NdTe in Fm-3m, (100) surface
functional: r2SCAN
work function Φ: 3.06 eV

ZrAuIn in F-43m, (331) surface
functional: r2SCAN
remark: may be polar
E_surf: 1.70 J/m²

ZnK4As2(0001) in R-3m, rhombohedral
functional: r2SCAN+rVV10
E_vac − E_VBM: 2.59 eV

Ga15BiTe8Se32 in I-4, tetragonal
functional: r2SCAN
volume per atom: 27.3 Å³/atom